According to scalar-relativistic r2SCAN, a neutral N atom interacting with a neutral Cs atom in vacuum (lowest-lying state found, measured from the free-atom dissociation limit) (remark: not checked against measurements) has an interaction energy (0.5 Å apart) of 787.0 eV, an interaction energy (0.6 Å apart) of 451.4 eV, an interaction energy (0.7 Å apart) of 275.6 eV, an interaction energy (0.8 Å apart) of 174.8 eV, an interaction energy (0.9 Å apart) of 111.1 eV and an interaction energy (1 Å apart) of 69.00 eV.
According to scalar-relativistic Hartree-Fock, a neutral Cd atom interacting with a neutral Tl atom in vacuum (lowest-lying state found, measured from the free-atom dissociation limit) (remark: not checked against measurements) has an interaction energy (0.9 Å apart) of 523.6 eV, an interaction energy (1 Å apart) of 336.3 eV and an interaction energy (1.1 Å apart) of 220.7 eV.
At the scalar-relativistic Hartree-Fock level, a neutral Br atom interacting with a neutral Os atom in vacuum (lowest-lying state found, measured from the free-atom dissociation limit) (remark: not checked against measurements) shows an interaction energy (0.35 Å apart) of 9075.4 eV, an interaction energy (0.4 Å apart) of 6224.5 eV, an interaction energy (0.45 Å apart) of 4395.1 eV, an interaction energy (0.5 Å apart) of 3141.1 eV, an interaction energy (0.6 Å apart) of 1642.9 eV and an interaction energy (0.7 Å apart) of 925.6 eV.
At the scalar-relativistic CCSD(T) level, a neutral Cr atom interacting with a neutral Mn atom in vacuum (lowest-lying state found, measured from the free-atom dissociation limit) (remark: not checked against measurements) shows an interaction energy (0.25 Å apart) of 6759.2 eV, an interaction energy (0.3 Å apart) of 4320.9 eV, an interaction energy (0.35 Å apart) of 2905.7 eV, an interaction energy (0.4 Å apart) of 2049.9 eV, an interaction energy (0.45 Å apart) of 1495.1 eV and an interaction energy (0.5 Å apart) of 1063.9 eV.
At the scalar-relativistic Hartree-Fock level, a neutral Cd atom interacting with a neutral I atom in vacuum (lowest-lying state found, measured from the free-atom dissociation limit) (remark: not checked against measurements) shows an interaction energy (2.4 Å apart) of -0.571 eV and an interaction energy (2.6 Å apart) of -1.053 eV.
According to scalar-relativistic CCSD(T), a neutral Te atom interacting with a neutral Xe atom in vacuum (lowest-lying state found, measured from the free-atom dissociation limit) (remark: not checked against measurements) has an interaction energy (1.4 Å apart) of 75.74 eV, an interaction energy (1.5 Å apart) of 53.46 eV, an interaction energy (1.6 Å apart) of 37.60 eV, an interaction energy (1.8 Å apart) of 18.26 eV, an interaction energy (2 Å apart) of 8.660 eV and an interaction energy (2.2 Å apart) of 4.073 eV.
At the scalar-relativistic MP2 level, a neutral Mn atom interacting with a neutral Sb atom in vacuum (lowest-lying state found, measured from the free-atom dissociation limit) (remark: not checked against measurements) shows an interaction energy (2.4 Å apart) of -0.063 eV.
At the scalar-relativistic r2SCAN level, a neutral Be atom interacting with a neutral Ar atom in vacuum (lowest-lying state found, measured from the free-atom dissociation limit) (remark: not checked against measurements) shows an interaction energy (2.2 Å apart) of 0.827 eV, an interaction energy (2.4 Å apart) of 0.542 eV, an interaction energy (2.6 Å apart) of 0.345 eV, an interaction energy (2.8 Å apart) of 0.211 eV, an interaction energy (3 Å apart) of 0.123 eV and an interaction energy (3.25 Å apart) of 0.058 eV.
At the scalar-relativistic PBE0 level, the Sr + Sr system (two neutral atoms in free space) (lowest-lying state found, measured from the free-atom dissociation limit) (remark: not checked against measurements) shows an interaction energy (0.3 Å apart) of 9118.8 eV, an interaction energy (0.35 Å apart) of 6093.4 eV, an interaction energy (0.4 Å apart) of 4249.0 eV, an interaction energy (0.45 Å apart) of 3100.5 eV, an interaction energy (0.5 Å apart) of 2264.2 eV and an interaction energy (0.6 Å apart) of 1222.1 eV.
At the scalar-relativistic MP2 level, an isolated pair of neutral I and Ta atoms (lowest electronic state found, relative to the separate atoms) (remark: not checked against measurements) shows an interaction energy (0.6 Å apart) of 2248.5 eV, an interaction energy (0.7 Å apart) of 1283.3 eV, an interaction energy (0.8 Å apart) of 757.9 eV, an interaction energy (0.9 Å apart) of 468.6 eV and an interaction energy (1 Å apart) of 300.5 eV.
According to scalar-relativistic LDA, a neutral He atom interacting with a neutral Se atom in vacuum (lowest-lying state found, measured from the free-atom dissociation limit) (remark: not checked against measurements) has an interaction energy (0.7 Å apart) of 54.60 eV, an interaction energy (0.8 Å apart) of 31.69 eV, an interaction energy (0.9 Å apart) of 18.46 eV, an interaction energy (1 Å apart) of 10.83 eV, an interaction energy (1.1 Å apart) of 6.426 eV and an interaction energy (1.2 Å apart) of 3.904 eV.
At the scalar-relativistic LDA level, a neutral K atom interacting with a neutral Co atom in vacuum (lowest-lying state found, measured from the free-atom dissociation limit) (remark: not checked against measurements) shows an interaction energy (1.1 Å apart) of 35.48 eV, an interaction energy (1.2 Å apart) of 21.16 eV, an interaction energy (1.3 Å apart) of 12.09 eV, an interaction energy (1.4 Å apart) of 6.494 eV, an interaction energy (1.5 Å apart) of 3.202 eV and an interaction energy (1.6 Å apart) of 1.385 eV.
According to scalar-relativistic ωB97M-V, a neutral Ne atom interacting with a neutral Te atom in vacuum (lowest-lying state found, measured from the free-atom dissociation limit) (remark: not checked against measurements) has an interaction energy (1.1 Å apart) of 55.65 eV, an interaction energy (1.2 Å apart) of 35.13 eV, an interaction energy (1.3 Å apart) of 22.54 eV, an interaction energy (1.4 Å apart) of 14.73 eV, an interaction energy (1.5 Å apart) of 9.827 eV and an interaction energy (1.6 Å apart) of 6.714 eV.
At the scalar-relativistic ωB97M-V level, a neutral Xe atom interacting with a neutral Pb atom in vacuum (lowest-lying state found, measured from the free-atom dissociation limit) (remark: not checked against measurements; lacks spin-orbit coupling, which matters here) shows an interaction energy (3.25 Å apart) of -0.082 eV.
At the scalar-relativistic CCSD(T) level, a neutral Mg atom interacting with a neutral Hf atom in vacuum (lowest-lying state found, measured from the free-atom dissociation limit) (remark: not checked against measurements) shows an interaction energy (0.6 Å apart) of 679.9 eV, an interaction energy (0.7 Å apart) of 392.3 eV and an interaction energy (0.8 Å apart) of 242.6 eV.
At the scalar-relativistic ωB97M-V level, a neutral Kr atom interacting with a neutral Re atom in vacuum (lowest-lying state found, measured from the free-atom dissociation limit) (remark: not checked against measurements) shows an interaction energy (0.35 Å apart) of 9189.7 eV, an interaction energy (0.4 Å apart) of 6302.6 eV, an interaction energy (0.45 Å apart) of 4449.5 eV, an interaction energy (0.5 Å apart) of 3178.3 eV, an interaction energy (0.6 Å apart) of 1666.2 eV and an interaction energy (0.7 Å apart) of 942.8 eV.